Compound	Space group	System	Functional	Density of electronic states g(E) within roughly 0.4 eV on either side of the Fermi level [states/eV per atom]
monoclinic BiSc<sub>4</sub>AsSe<sub>2</sub>	No. 10	phosphorus-on-selenium substitution (site 2 of 2), site fraction 1/8	vdW-DF-cx	0.435